| crystal | symmetry | system | theory | remark | result |
|---|---|---|---|---|---|
| bare, unpassivated NiSi(010) (space group No. 62, Pnma setting, b shortest) | - | Ti atom (in I2Ti; bonded to 2 I, and to 3 Si and 3 Ni of the surface) of reacted TiI4 (split into I2Ti (on Ni and Si), I (on Si) and I (on Ni)), adsorbed at a surface density of 0.89 × 10¹⁴ per cm² | PBEsol ΔSCF on r2SCAN+rVV10 geometries | not checked against measurements; the thin slab distorts; the surface is metastable, as it has a lower form; other products may be lower; less sure for a transition metal in a compound | core-level Ti 2p3/2 binding-energy shift (relative to Ti bonded to 4 I in gaseous titanium tetraiodide, after adding the adsorbate-free surface's work function) -3.94 eV |
| aluminium nitride (AlN) | P6_3mc | ordered alloy with yttrium at a site fraction x = 1/4 on the aluminum sublattice, B4 parent lattice, cell formula Al3YN4, cell symmetry P3m1, total charge 0, complete (0001) planes of Y, [0001] tensile test under uniaxial stress conditions | HSE06 on r2SCAN geometries | the cell distorts with no load, and only one orientation of that was followed; a plane has slipped, so the cell is no longer wurtzite; on a coarse k-mesh that may miss the band edges | band gap (from the highest filled to the lowest empty level, so zero if the guest adds carriers, at r2SCAN's highest stress) 3.47 eV |
| clean β2(2×4) reconstruction of InAs(001) | - | reaction SiH4(g) → SiH3* + H* (dissociative adsorption) at the two atoms of one dimer (bare As and bare As), top-layer dimer, 2.96 nm² cell | rev-vdW-DF2//r2SCAN+rVV10 | r2SCAN+rVV10 missed its lab check on barriers | activation barrier (from the adsorbed state) 1.62 eV; transition-state energy (relative to the separated reactants) 1.36 eV; reverse barrier 1.24 eV; overall barrier (largest rise from any state to a later one) 1.62 eV |
| OH-terminated α-cristobalite SiO2(101) with 4.9 single Si-OH groups per nm² | - | gain peak (mostly the bend of OH bonded to Si and Zn) in the infrared difference spectrum (after less before, reacting groups only, field normal to the surface, 20 cm-1 line width) of the step Zn-O-H* + Hf(NMe2)4 → Zn-O-Hf(NMe2)3* + HNMe2 (earlier: ZnMe2 binds at O-H and loses Me as CH4, then H2O replaces the grafted group's Me with OH, releasing CH4), A_cell = 1.6 nm² | r2SCAN+rVV10 | such values missed their lab check in r2SCAN+rVV10; the product may have lower forms | harmonic wavenumber 1053 cm-1 |
| Ge(110)–H (one H per surface Ge) after uptake of 4.4 O per nm² | - | reaction 1/2 O2(g) → O(surface), A = 1.36 nm² per surface cell | rev-vdW-DF2//r2SCAN+rVV10 | r2SCAN+rVV10 missed its lab check on metals | mean reaction energy (from zero up to this coverage) -2.74 eV; mean reaction energy (from 1.5 per nm² up to this coverage) -2.79 eV |
| amorphous Ga-Zn-O with Ga:Zn = 1:2 | - | H atom (neighbours Ga at 1.62 Å (which has 3 O), Zn at 1.97 Å (3 O); nearest O at 2.76 and 2.85 Å) at an O vacancy holding one H (charge 0; as H on metal; the missing O was bonded to 1 Ga and 3 Zn; nearest metals Ga at 2.0 Å, Zn at 2.0 Å, Zn at 2.3 Å, Zn at 2.4 Å and Ga at 3.6 Å) | HSE06 on r2SCAN geometries | not checked against measurements; a learned potential made the glass; this form is never the stable one in HSE06 | isotropic ¹H hyperfine coupling 33 MHz; principal ¹H hyperfine value (smallest in size) 29.3 MHz; principal ¹H hyperfine value (middle in size) 30.5 MHz; principal ¹H hyperfine value (largest in size) 39.0 MHz |
| one Au adatom at the A step of Ag(111), the step with a square microfacet | - | - | r2SCAN+rVV10 | this method missed its lab check on metal adatoms | adsorption energy at the step's foot, from the free atom (negative if bound) -3.748 eV |
| amorphous HfOF2 | - | reaction Hf* + 4 F* + TMEDA(g) → Hf vacancy + HfF4(TMEDA)(g) (TMEDA = tetramethylethylenediamine) at a top Hf atom (originally bonded to 6 F), 1.39 nm² cell | HSE06-D3(BJ)//r2SCAN+rVV10 | not checked against measurements; one site of one small amorphous model | overall reaction energy per atom removed 0.62 eV |
| reaction H2* + Cl* → HCl* + H* on Ni-terminated δ-Ni2Si(100) (axes b < a < c) precovered with 5.7 Cl per nm² | - | lateral cell area: 1.05 nm² | rev-vdW-DF2 | this method missed its lab check on clean surfaces' barriers; an adsorbed state may be short-lived | reverse activation barrier from the separately adsorbed products 0.60 eV |
| Cu | Fm-3m | cleavage through a sheet of Ag on Cu sites in the (111) plane, 6.03 Ag per nm² or 1 per 3 primitive cells of the plane, neutral cell, cut between atomic planes 2.06 Å apart | r²SCAN | not checked against measurements | change in the rigid work of separation per Ag atom (from the pure crystal's) -0.43 eV; peak traction (in rigid separation) 19.0 GPa; relative change in the peak traction (from the pure crystal's) -14.2 % |
| an O vacancy in amorphous In-Sn oxide (In:Sn = 9:1) | - | - | r²SCAN | a learned potential made the glass; probably too shallow; leaves out levels buried in the valence band; some of its traps are shallow in r2SCAN, and may ionise in a larger cell | standard deviation over sites of the filled Kohn-Sham defect level (charge 0) 0.25 eV |
| HfO2/SiO2 on a (110)-oriented silicon substrate | - | Hf atom (bonded to 5 O at 1.97 to 2.16 Å; 2.1 Å from the defect's centre; 3.2 Å into the amorphous HfO2 from the SiO2/HfO2 interface nearest the channel's upper face) at an O vacancy (charge 0; 2.9 Å into the amorphous HfO2 from the SiO2/HfO2 interface nearest the channel's upper face) in a stack | HSE06 ΔSCF | atoms' shifts narrowly missed their lab check; one small model of the interface; a final state kept from drawing electrons into an empty level; the frozen core made Hf's shifts 21% too large in test molecules | core-level Hf 4f binding-energy shift (relative to the mean line inside the amorphous HfO2 without the defect) -0.59 eV |
| adsorbate-free Ni(111) surface | - | ordered monolayer of the carboxylic acid C13H23F3O2 (R-COOH → RCOO* + ½ H2, R = 12,12,12-trifluorododecyl), areal density 4.81 nm⁻², 1-molecule supercell | r2SCAN+rVV10 on rev-vdW-DF2 geometries | not checked against measurements | reaction energy per molecule (from the uncoated surface and the gas, negative if favourable) -2.12 eV; work function of the uncoated surface 5.02 eV |
| Mo(PF3)4* dissociation to Mo(PF3)3* + PF3* on β-Mo2N(001) (Mo/N termination) | - | - | rev-vdW-DF2 | - | Mo-P distance in the transition state (breaking bond) 2.81 Å; magnitude of the transition state's imaginary frequency (rigid slab) 73 cm-1; net Bader charge on the adsorbate in the transition state -1.21 e; zero-point correction to the forward barrier -0.05 eV |
| gas-phase protolysis Hf(N(CH3)2)3Cp + HI → Hf(N(CH3)2)3I + CpH | - | - | PBE0-D3(BJ)//ωB97X-D3(BJ) | the same calculation in ωB97M-V missed its lab check on activation energies; a far lower saddle may exist | activation enthalpy at 298 K (from separated reactants, singlet path) 99.1 kJ/mol |
| elemental silicon (Si) | - | Al_Si–Pt_Si, lowest formation energy configuration for each q | HSE | - | lowest principal value of the elastic dipole (positive if it expands the crystal) (charge 0) -2.1 eV; middle principal value of the elastic dipole (positive if it expands the crystal) (charge 0) -0.1 eV; highest principal value of the elastic dipole (positive if it expands the crystal) (charge 0) 8.3 eV |
| rearranged form of amorphous Al2O3 with OH, then modified (added HF: 5.4 per nm²) | - | recoil ejection of H2O from the surface, kick along the outward normal to the group H2O as a whole, which has no covalent bonds to the surface and whose O lies 0.96 Å below the highest atom, 1.11 nm² cell at 0 K, one trajectory after a recoil of 1.136 eV | r2SCAN molecular dynamics | may be off, as the trajectory didn't conserve energy well; a learned potential made the glass | gain in potential energy (at 16.3 fs) 0.24 eV; gain in potential energy (at 32.8 fs) 0.44 eV; gain in potential energy (at 52.3 fs) 0.58 eV; gain in potential energy (at 74.8 fs) 0.67 eV; gain in potential energy (at 98.8 fs) 0.77 eV; gain in potential energy (at 125.8 fs) 0.85 eV |
| single Ga atom on free-standing monolayer 1H-MoTe2 with a single Mo vacancy | - | - | RPBE on r2SCAN+rVV10 geometries | not checked against measurements; the highest hop lies on one face, not in the crossing; assumes that the spin changes freely; leaving the opening costs more | barrier to pass through the sheet from its deepest site 1.56 eV |
| zinc telluride (ZnTe) | - | Fe_i defect | HSE | - | distance from the Fe atom to its nearest neighbour, Zn (charge +2) 2.80 Å; distance from the Fe atom to its nearest neighbour, Zn (charge +1) 2.71 Å |
| elementary step (CH3)2NNH2* ⟶ CH3N(CH2)NH2* + H* on a Rh(111) surface precovered with hexafluoroacetylacetonate at 1.3 nm⁻² | - | 1.57 nm² cell, hfac: hexafluoroacetylacetonate | harmonic transition-state theory on optB88-vdW//rev-vdW-DF2 | the same calculation in rev-vdW-DF2 missed its lab check on clean surfaces' barriers; may be too fast, as any rise to the separated fragments isn't counted | log10 of the forward rate constant in s⁻¹ (200 °C) 5.5; log10 of the forward rate constant in s⁻¹ (300 °C) 6.8; log10 of the forward rate constant in s⁻¹ (400 °C) 7.7 |
| O vacancy with added H near the interface of orthorhombic Hf0.5Zr0.5O2(100) on amorphous SiO2 | - | 1.8 Å from interface 2, on the orthorhombic Hf0.5Zr0.5O2 side | HISS | one site in one model; the same calculation in HSE06 missed its lab check | transition level above valence band of orthorhombic Hf0.5Zr0.5O2 (+1/-1) 5.60 eV |
| zircon (ZrSiO4) | - | P_Si–P_Si, charge +1, spin 1/2, about Cs symmetry, nucleus: Zr with 8 O at 2.18 to 2.37 Å, with the most spin | DD-PBE0 on HSE06 geometries | this charge is never the stable one | net spin on the atom (in its Voronoi cell) 0.728 electrons |
| amorphous InGaZnO_x (In/Ga/Zn molar ratio 2/1/2) | - | In atom (neighbours O at 2.08, 2.13, 2.20, 2.46 and 2.57 Å; H at 1.75 Å; nearest metal Ga at 3.02 Å; 1.75 Å from the defect) at an O vacancy holding two H (charge +2; as one H on metal and a hydroxyl; the missing O was bonded to 2 In and 1 Zn; nearest metals In at 1.8 Å, Zn at 2.5 Å, Zn at 2.7 Å, In at 2.8 Å and Zn at 3.2 Å) | r²SCAN | such values missed their lab check, which had only other elements; a learned potential made the glass; the structure isn't a minimum in HSE06; includes a lasting rearrangement of the glass | quadrupole coupling C_Q of ¹¹⁵In -390 MHz; field-gradient asymmetry η 0.27 |
| ordered AlSb0.75As0.25 | P-43m | Cu_Al defect, chemically ordered alloy | r2SCAN+rVV10 | - | Bader charge of the Cu atom (defect charge -2) 0.05 e |